{"formula": "D03 Ta3W(331) surface", "xc": "r2SCAN+rVV10", "electron work function [eV]": 4.41}
{"formula": "hafnium titanium nitride HfTi5N4", "sg": "#12", "case": "(11-2) surface plane", "xc": "r2SCAN meta-GGA", "electron work function [eV]": 3.21}
{"formula": "B2 ruthenium monosilicide(110) surface", "xc": "r2SCAN meta-GGA", "electron work function [eV]": 4.97}
{"formula": "yttrium silicide Y2Si", "sg": "#63", "case": "(132) surface plane", "xc": "r2SCAN meta-GGA", "electron work function [eV]": 3.01}
{"formula": "intermetallic Pt3SnBi5(013) surface", "sg": "#10", "xc": "r2SCAN meta-GGA", "electron work function [eV]": 4.46}
{"formula": "L12 CrPd3(221) surface", "sg": "#221", "xc": "r2SCAN meta-GGA", "electron work function [eV]": 4.56}
{"formula": "intermetallic Al12Pb(001) surface", "sg": "#139", "xc": "r2SCAN meta-GGA", "electron work function [eV]": 4.08}
{"formula": "intermetallic CaLaAl(10-10) surface", "sg": "#194", "xc": "r2SCAN meta-GGA", "electron work function [eV]": 2.43}
{"formula": "scandium oxide Sc6O", "sg": "#162", "case": "(11-20) surface plane", "xc": "DFT (PBEsol)", "electron work function [eV]": 3.49}
{"formula": "lead telluride PbTe2", "sg": "#140", "case": "(112) surface plane", "xc": "r2SCAN+rVV10", "electron work function [eV]": 4.34}
{"formula": "intermetallic WCo3(11-22) surface", "sg": "#187", "xc": "r2SCAN meta-GGA", "electron work function [eV]": 4.06}
{"formula": "titanium vanadium carbide Ti2V2C3", "sg": "#12", "case": "(201) surface plane", "xc": "DFT (PBEsol)", "electron work function [eV]": 3.72}
{"formula": "palladium boride Pd13B2", "sg": "#2", "case": "(110) surface plane", "xc": "RPBE", "electron work function [eV]": 4.37}
{"formula": "As3Se2(01-15) surface", "sg": "#166", "xc": "rev-vdW-DF2", "electron work function [eV]": 5.04}
{"formula": "GeHgSb2(101) surface", "sg": "#122", "xc": "r2SCAN+rVV10", "electron work function [eV]": 4.48}
{"formula": "L10 CdPd(110) surface", "xc": "r2SCAN meta-GGA", "electron work function [eV]": 4.20}
{"formula": "Sc5C", "sg": "R-3m", "case": "(10-17) surface", "xc": "r2SCAN meta-GGA", "electron work function [eV]": 3.11}
{"formula": "Pd5B", "sg": "P21/c", "case": "(11-2) surface", "xc": "RPBE", "electron work function [eV]": 4.60}
{"formula": "SrBi2", "sg": "Cmcm", "case": "(010) surface", "xc": "r2SCAN+rVV10", "electron work function [eV]": 3.34}
{"formula": "intermetallic MgIr2(11-22) surface", "sg": "#194", "xc": "r2SCAN meta-GGA", "electron work function [eV]": 4.57}
{"formula": "thorium aluminum silicide Th2Al3Si", "sg": "#191", "case": "(20-21) surface plane", "xc": "r2SCAN meta-GGA", "electron work function [eV]": 3.97}
{"formula": "Hf6ON2", "sg": "P-31m", "case": "(0001) surface", "xc": "r2SCAN+rVV10", "electron work function [eV]": 4.52}
{"formula": "CaGaP", "sg": "Pnma", "case": "(001) surface", "xc": "r2SCAN meta-GGA", "electron work function [eV]": 3.98}
{"formula": "molybdenum nickel boride Mo3NiB3", "sg": "#63", "case": "(130) surface plane, no spin", "xc": "r2SCAN meta-GGA", "electron work function [eV]": 4.85}
{"formula": "cobalt tin silicide Co3Sn5Si", "sg": "#12", "case": "(010) surface plane", "xc": "r2SCAN meta-GGA", "electron work function [eV]": 4.52}
{"formula": "intermetallic BaPt3Au2(21-31) surface", "sg": "#191", "xc": "r2SCAN meta-GGA", "electron work function [eV]": 4.28}
{"formula": "iron platinum antimonide FePtSb4", "sg": "#10", "case": "(10-1) surface plane", "xc": "r2SCAN meta-GGA", "electron work function [eV]": 4.47}
{"formula": "intermetallic CaGdMg2(111) surface", "sg": "#225", "xc": "r2SCAN+rVV10", "electron work function [eV]": 2.93}
{"formula": "lithium tin telluride LiSnTe2", "sg": "#15", "case": "(001) surface plane", "xc": "r2SCAN meta-GGA", "electron work function [eV]": 4.91}
{"formula": "NbFeP", "sg": "Pnma", "case": "(101) surface, no spin", "xc": "r2SCAN meta-GGA", "electron work function [eV]": 3.90}
{"formula": "orthorhombic ditungsten carbide(101) surface", "xc": "DFT (PBEsol)", "electron work function [eV]": 4.54, "measured": "W2C (phase not stated): work function 4.58 eV (thermionic emission)"}
{"formula": "intermetallic Mn5Fe2(100) surface", "sg": "#15", "xc": "r2SCAN meta-GGA", "electron work function [eV]": 3.50}